DFT results

We ran RPBE ΔSCF on r2SCAN+rVV10 geometries on a surface Rh atom (bonded to 9 Rh, and to Sn of the adsorbate; level with the adsorbate-free surface's top heavy atom; one of 2 alike) beside intact adsorbed Sn(NMe2)4 on bare Rh(111) slab (surface coverage 1.01 nm⁻²) (remark: its lab check passed, but had no case like this; partly dissociated, with a bond stretched by over 18%; at best metastable, as a reacted form is lower) and found that its EB(Rh 3d5/2) (EF = 0, calibrated to one experimental line) is 306.79 eV and its Rh 3d5/2 core-level shift with respect to the substrate line is -0.43 eV.